Simulation summary

HSE gives the V(O)–La(Zr) center in monoclinic ZrO2 (remark: the host may rearrange around La_Zr(+2)) a pair binding energy (energy cost of separating the pair) for Fermi level at the host's own trapped hole's level of 0.28 eV.
r²SCAN predicts that Al on Ga's site next to F on N's site in wurtzite GaN in P63mc has a pair binding energy (energy cost of separating the pair) for Al(Ga)^{0} + F(N)^{+2} → (Al(Ga)–F(N))^{+2} of 0.01 eV and a pair binding energy (energy cost of separating the pair) for Al(Ga)^{0} + F(N)^{0} → (Al(Ga)–F(N))^{0} of 0.24 eV.
HSE gives the Si(Hf)–Si(Hf) center in hafnon (HfSiO4) (remark: some electrons of Si_Hf–Si_Hf(-4) may be the host's own; Si_Hf–Si_Hf(-4) may not be converged) a pair binding energy (energy cost of separating the pair) for Si(Hf)^{-2} + Si(Hf)^{-2} → (Si(Hf)–Si(Hf))^{-4} of 0.57 eV.
PBE0 predicts that the H(i)–V(Ca) center in fluorite CaF2 has a pair binding energy (energy cost of separating the pair) for V(Ca)^{-1} + H(i)^{+1} → (V(Ca)–H(i))^{0} of 1.82 eV and a pair binding energy (energy cost of separating the pair) for V(Ca)^{-2} + H(i)^{+1} → (V(Ca)–H(i))^{-1} of 2.17 eV.
HSE gives the F(i)–V(Ge) center in zinc-blende SiGe in F-43m (long-range-ordered alloy) (remark: v_Ge–F_i can rearrange into a lower defect; v_Ge(-3) can rearrange into a lower defect; F_i can rearrange into a lower defect) a pair binding energy (energy cost of separating the pair) for Fermi level at the conduction band minimum of 2.02 eV.
r²SCAN gives the H(i)–V(O) center in beta-Ga2O3 (remark: the atom fills the vacancy) a pair binding energy (energy cost of separating the pair) for V(O)^{0} + H(i)^{+1} → (V(O)–H(i))^{+1} of 0.51 eV.
r²SCAN predicts that the F(i)–S(O) center in monoclinic HfO2 (remark: S_O–F_i(+5) can rearrange into a lower defect; the host may rearrange around S_O–F_i(+5); S_O–F_i(+5) may not be converged; S_O–F_i can rearrange into a lower defect; the host may rearrange around S_O(+6); S_O(+6) may not be converged; F_i can rearrange into a lower defect) has a pair binding energy (energy cost of separating the pair) for S(O)^{+6} + F(i)^{-1} → (S(O)–F(i))^{+5} of 2.86 eV.
r²SCAN gives the W(In)–Hf(In) center in ZnGaInO4 in P2/m (long-range-ordered alloy) (remark: Hf_In–W_In(+4) may not be converged; W_In(+3) may not be converged) a pair binding energy (energy cost of separating the pair) for Hf(In)^{+1} + W(In)^{+3} → (Hf(In)–W(In))^{+4} of -0.53 eV.
HSE predicts that the V(S)–V(Mo) center in 2H-MoS2 (remark: v_Mo–v_S(-3) may not be converged; v_Mo(-3) may not be converged) has a pair binding energy (energy cost of separating the pair) for Fermi level at the conduction band minimum of 1.53 eV.
PBE0 gives the Si(Al)–Mg(Al) center in theta-Al2O3 a pair binding energy (energy cost of separating the pair) for Mg(Al)^{0} + Si(Al)^{+1} → (Mg(Al)–Si(Al))^{+1} of 0.22 eV, a pair binding energy (energy cost of separating the pair) for Mg(Al)^{-1} + Si(Al)^{+1} → (Mg(Al)–Si(Al))^{0} of 0.63 eV and a pair binding energy (energy cost of separating the pair) for Mg(Al)^{-1} + Si(Al)^{-1} → (Mg(Al)–Si(Al))^{-2} of -0.03 eV.
PBE0 gives the Cu(i)–C(O) center in quartz (SiO2) in P3221 (remark: C_O–Cu_i(+3) may not be converged; the host may rearrange around C_O–Cu_i(+3)) a pair binding energy (energy cost of separating the pair) for C(O)^{+2} + Cu(i)^{+1} → (C(O)–Cu(i))^{+3} of -1.53 eV.
HSE gives the Mg(Si)–Ga(Si) center in 4H-SiC a pair binding energy (energy cost of separating the pair) for Fermi level at the valence band maximum of 0.19 eV, a pair binding energy (energy cost of separating the pair) for Fermi level in the middle of the gap of -0.71 eV, a pair binding energy (energy cost of separating the pair) for Fermi level at the conduction band minimum of -1.01 eV and a pair binding energy (energy cost of separating the pair) for neutral defects of 0.51 eV.
r²SCAN predicts that the Se(As)–O(As) center in zinc-blende GaAs in F-43m has a pair binding energy (energy cost of separating the pair) for O(As)^{+1} + Se(As)^{+1} → (O(As)–Se(As))^{+2} of -0.15 eV.
HSE gives the V(O)–Zn(Sn) center in cassiterite (SnO2) a pair binding energy (energy cost of separating the pair) for Zn(Sn)^{-1} + V(O)^{+2} → (Zn(Sn)–V(O))^{+1} of 2.05 eV and a pair binding energy (energy cost of separating the pair) for Zn(Sn)^{-2} + V(O)^{+2} → (Zn(Sn)–V(O))^{0} of 2.60 eV.
HSE predicts that the V(B)–Be(B) center in h-BN (remark: Be_B–v_B(0) can rearrange into a lower defect; Be_B–v_B(0) has rearranged away from the named sites; Be_B–v_B can rearrange into a lower defect; v_B can rearrange into a lower defect) has a pair binding energy (energy cost of separating the pair) for Be(B)^{0} + V(B)^{0} → (Be(B)–V(B))^{0} of 2.35 eV.
HSE gives the H(i)–C(Si) center in beta-Si3N4 in P63/m (remark: C_Si(-4) can rearrange into a lower defect; some electrons of C_Si(-4) may be the host's own; C_Si(-4) may not be converged) a pair binding energy (energy cost of separating the pair) for Fermi level at the conduction band minimum of 0.57 eV.
HSE gives the H(i)–Hf(La) center in hexagonal La2O3 (remark: a level of Hf_La–H_i(-2) may be missing) a pair binding energy (energy cost of separating the pair) for Hf(La)^{-1} + H(i)^{-1} → (Hf(La)–H(i))^{-2} of -0.04 eV.
HSE gives Sc on Hf's site next to Sr on Hf's site in HfZrO4 in Pc (an ordered alloy) (remark: the host may rearrange around Sc_Hf–Sr_Hf(+2); the host may rearrange around Sc_Hf(+1); the host may rearrange around Sr_Hf(+2)) a pair binding energy (energy cost of separating the pair) for Fermi level at the host's own trapped hole's level of 0.33 eV.
HSE gives In on Ge's site next to S on Ge's site in diamond-cubic Ge in Fd-3m a pair binding energy (energy cost of separating the pair) for Fermi level at the valence band maximum of 1.30 eV, a pair binding energy (energy cost of separating the pair) for Fermi level in the middle of the gap of 1.22 eV and a pair binding energy (energy cost of separating the pair) for neutral defects of 1.49 eV.
r²SCAN predicts that Ga on Al's site next to a vacancy of Al in wurtzite AlN in P63mc (remark: Ga_Al–v_Al can rearrange into a lower defect; v_Al can rearrange into a lower defect) has a pair binding energy (energy cost of separating the pair) for Ga(Al)^{0} + V(Al)^{+1} → (Ga(Al)–V(Al))^{+1} of 0.02 eV, a pair binding energy (energy cost of separating the pair) for Ga(Al)^{0} + V(Al)^{0} → (Ga(Al)–V(Al))^{0} of 0.01 eV, a pair binding energy (energy cost of separating the pair) for Ga(Al)^{0} + V(Al)^{-1} → (Ga(Al)–V(Al))^{-1} of 0.00 eV, a pair binding energy (energy cost of separating the pair) for Ga(Al)^{0} + V(Al)^{-2} → (Ga(Al)–V(Al))^{-2} of 0.01 eV and a pair binding energy (energy cost of separating the pair) for Ga(Al)^{0} + V(Al)^{-3} → (Ga(Al)–V(Al))^{-3} of -0.01 eV.
HSE predicts that the H(i)–H(i) center in wurtzite ZnO in P63mc has a pair binding energy (energy cost of separating the pair) for Fermi level at the valence band maximum of -0.29 eV, a pair binding energy (energy cost of separating the pair) for Fermi level in the middle of the gap of -0.29 eV, a pair binding energy (energy cost of separating the pair) for Fermi level at the conduction band minimum of 0.05 eV and a pair binding energy (energy cost of separating the pair) for neutral defects of 0.05 eV.
r²SCAN predicts that the H(i)–Mg(Ti) center in anatase TiO2 has a pair binding energy (energy cost of separating the pair) for Mg(Ti)^{-2} + H(i)^{+1} → (Mg(Ti)–H(i))^{-1} of 0.38 eV.
PBE0 gives the H(i)–V(Y) center in cubic Y2O3 in Ia-3 (remark: the host may rearrange around v_Y–H_i(+2); the host may rearrange around v_Y(+1)) a pair binding energy (energy cost of separating the pair) for V(Y)^{+1} + H(i)^{+1} → (V(Y)–H(i))^{+2} of 0.96 eV.
HSE predicts that the Sn(In)–C(As) center in CuAu-I ordered GaInAs2 in P-4m2 (long-range-ordered alloy) has a pair binding energy (energy cost of separating the pair) for Fermi level at the valence band maximum of 0.31 eV, a pair binding energy (energy cost of separating the pair) for Fermi level in the middle of the gap of 0.31 eV, a pair binding energy (energy cost of separating the pair) for Fermi level at the conduction band minimum of 0.31 eV and a pair binding energy (energy cost of separating the pair) for neutral defects of 0.94 eV.